Calculated properties

formula & space group & system & theory & remark & result & experimental value \\
\hline
NaLiN6 & P2/m & - & r2SCAN+D3(BJ) & - & hole eff. mass (directional harmonic avg.) 2.003 m0 & - \\
cubic Ti3Si & Pm-3n & - & MACE-MPA-0 (machine-learned potential) & - & formation enthalpy -0.49 eV atom⁻¹ & - \\
tetragonal V4W3Mn(110) surface & P4/mmm & d_slab = 8.5 Å & HSE06 hybrid DFT & - & calculated E_gap 0.00 eV & - \\
NbCr6Ge6 & P6/mmm & - & DFT (PBEsol) & - & V/N 13.4 Å³ per atom & - \\
trigonal SbSe2 & P-3m1 & sheet, 1L nanosheet & rVV10 & - & N(E) within ~0.2 eV of E_F 0.718 states/eV per atom & - \\
AgAlS2 & P3m1 & - & vdW-DF3-opt2 & - & calculated E_gap 1.68 eV & AgAlS2 (chalcopyrite, I-42d): band gap = 3.13 eV \\
triclinic Cu2C3S3 & P-1 & S-site Sn (site 2 of 3), substituted fraction x = 1/12 & DFT (PBEsol) & - & substitution energy E_sub 1.19 eV & - \\
monoclinic Nb5GaSn2 & C2/c & neutral Sn antisite on the Ga site, 32-site supercell & HSE03 & - & N(E) within ~0.4 eV of E_F 0.503 states/eV per atom & - \\
CuGeAsTe & R3m & neutral Ge vacancy, 28-atom cell, from the pure elements & r2SCAN-L & doubtful: it includes the strain energy of another functional's geometry & E_f 0.73 eV & - \\
monoclinic ScInTe3 & Cc & Te-site Bi (next to 1 In and 2 Sc), substituted fraction x = 1/18 & r2SCAN+rVV10 & - & substitution energy E_sub 1.94 eV & - \\
tetragonal FeCoPtNi(100) surface & I-4m2 & d_slab = 5.5 Å & r2SCAN meta-GGA & - & mean nearest-neighbor separation 2.507 Å; height difference between the highest and lowest nuclei in the film 3.711 Å; shortest nearest-neighbor distance 2.471 Å & - \\
orthorhombic WMo2Ge6(010) surface & Immm & d_slab = 16.4 Å & DFT (PBEsol) & - & vacuum work function 4.47 eV & - \\
tetragonal Pt9AlSn2 & P4/mmm & Pt-site Zn (site 3 of 4), substituted fraction x = 1/36 & r2SCAN meta-GGA & - & unit-cell parameter a 3.988 Å; lattice constant c 11.90 Å; mean dopant-site bond length (CN = 12) 2.814 Å; volume change per atom -0.047 % & - \\
tetragonal Y2Ir4CuP3 & P-4m2 & P-site S (4-fold site), substituted fraction x = 1/12 & HSE06 hybrid DFT & doubtful: the average over energy may be far from the value at the Fermi level itself, and can even change the other way & N(E) within ~0.4 eV of E_F 0.247 states/eV per atom & - \\
monoclinic Ca2NiSn2 & C2/m & Sn-site As (9-fold site), substituted fraction x = 1/12 & optPBE-vdW & doubtful: it includes the strain energy of another functional's geometry & substitution energy E_sub -0.90 eV & - \\
orthorhombic LaFeCoAsN & Cmc21 & - & DFT (PBEsol) & - & N(E) within ~0.4 eV of E_F 0.875 states/eV per atom; spin polarisation of the electronic states near the Fermi level 7.88 %; highest spin moment of any atom 0.564 μ_B; mixing energy relative to LaCo2AsN and LaFe2AsN in the Cmcm structure 7.290 meV per atom & - \\